DFT results

r2SCAN meta-GGA gives Fe<sub>2</sub>AsP<sub>3</sub> (Pm) a DOS effective mass m<sub>d</sub>* of the conduction band of 2.2 m_0, an effective density of states at the conduction band edge at 300 K of 8.3e+19 per cm³, an energy offset of the second conduction band from the first of 0.32 eV, an effective mass of holes of 1.7 m_0, a valence-band density-of-states effective mass of 2.8 m_0 and a 300 K effective density of valence-band states N<sub>V</sub> of 1.2e+20 per cm³.
r²SCAN+rVV10 predicts that C<sub>8</sub>H<sub>16</sub>Br<sub>2</sub>S<sub>2</sub>Se (C2/c) has a DOS effective mass m<sub>d</sub>* of the conduction band of 2.1 m_0, an effective density of states at the conduction band edge at 300 K of 7.5e+19 per cm³, an energy offset of the second conduction band from the first of 0.24 eV, an effective mass of holes of 10 m_0, a valence-band density-of-states effective mass of 10 m_0 and a 300 K effective density of valence-band states N<sub>V</sub> of 8.3e+20 per cm³.
r²SCAN+rVV10 predicts that Cs<sub>4</sub>K<sub>2</sub>SbAs (P-6m2) has a DOS effective mass m<sub>d</sub>* of the conduction band of 0.21 m_0, an effective density of states at the conduction band edge at 300 K of 2.4e+18 per cm³, an energy offset of the second conduction band from the first of 1.48 eV, an effective mass of holes of 2.3 m_0, a valence-band density-of-states effective mass of 4.5 m_0 and a 300 K effective density of valence-band states N<sub>V</sub> of 2.4e+20 per cm³.
r²SCAN+rVV10 predicts that C<sub>22</sub>H<sub>16</sub>Ag<sub>4</sub>N<sub>14</sub>O<sub>12</sub> (P-1) has a DOS effective mass m<sub>d</sub>* of the conduction band of 7.9 m_0, an effective density of states at the conduction band edge at 300 K of 5.5e+20 per cm³, an energy offset of the second conduction band from the first of 0.65 eV, an effective mass of holes of 29 m_0, a valence-band density-of-states effective mass of 9.4 m_0 and a 300 K effective density of valence-band states N<sub>V</sub> of 7.2e+20 per cm³.
r2SCAN meta-GGA predicts that Tl<sub>2</sub>GaPaF<sub>8</sub> (I-4m2) has a DOS effective mass m<sub>d</sub>* of the conduction band of 30 m_0, an effective density of states at the conduction band edge at 300 K of 4.2e+21 per cm³, an energy offset of the second conduction band from the first of 0.00 eV, an effective mass of holes of 2.4 m_0, a valence-band density-of-states effective mass of 4.0 m_0 and a 300 K effective density of valence-band states N<sub>V</sub> of 2e+20 per cm³.
r²SCAN+rVV10 predicts that N<sub>2</sub>H<sub>3</sub>I<sub>3</sub> (P2<sub>1</sub>/m) has a DOS effective mass m<sub>d</sub>* of the conduction band of 1.1 m_0, an effective density of states at the conduction band edge at 300 K of 2.8e+19 per cm³, an energy offset of the second conduction band from the first of 1.29 eV, an effective mass of holes of 0.67 m_0, a valence-band density-of-states effective mass of 0.72 m_0 and a 300 K effective density of valence-band states N<sub>V</sub> of 1.5e+19 per cm³.
r²SCAN+rVV10 gives C<sub>18</sub>H<sub>30</sub>F<sub>2</sub>O<sub>2</sub>P<sub>2</sub> (P-1) a DOS effective mass m<sub>d</sub>* of the conduction band of 10 m_0, an effective density of states at the conduction band edge at 300 K of 8e+20 per cm³, an energy offset of the second conduction band from the first of 1.42 eV, an effective mass of holes of 17 m_0, a valence-band density-of-states effective mass of 13 m_0 and a 300 K effective density of valence-band states N<sub>V</sub> of 1.2e+21 per cm³.
r2SCAN meta-GGA gives NaCu<sub>2</sub>NbS<sub>4</sub> (Ama2) a DOS effective mass m<sub>d</sub>* of the conduction band of 3.4 m_0, an effective density of states at the conduction band edge at 300 K of 1.5e+20 per cm³, an energy offset of the second conduction band from the first of 0.00 eV, an effective mass of holes of 2.0 m_0, a valence-band density-of-states effective mass of 3.4 m_0 and a 300 K effective density of valence-band states N<sub>V</sub> of 1.6e+20 per cm³.